Calculated properties

According to HISS, a Si dangling bond (backed by one Ge, one O and one Si) near the interface of HfO₂/SiO₂ on Si₀.₇₅Ge₀.₂₅(001) strained to Si (0.6 Å into the Si0.75Ge0.25 from interface 1, the upper (001) face of Si0.75Ge0.25 against SiO2, total charge 0, reaction: Si-H + H2S → Si-SH + H2) (remark: one path at one site in one model; an end point may not be fully relaxed; not checked against measurements) has a saddle-point energy measured from the neutral passivated site and a gas-phase H₂S molecule at infinite separation of 2.88 eV.